DFT results

With r2SCAN, we obtain for a Vac$_{\mathrm{La}}^{×}$ center (site 1 of 2) in La$_2$PdSb$_2$ in P6$_3$mc (40-atom simulation cell) a mean density of states in a window of roughly ±0.4 eV centred on E$_F$ of 0.328 states/eV per atom.
With r2SCAN, we obtain for a Te$_{\mathrm{Se}}$ center in a sheet of Mg$_2$SeI$_2$ (1 out of 7) a ΔE$_{sub}$ of 0.94 eV.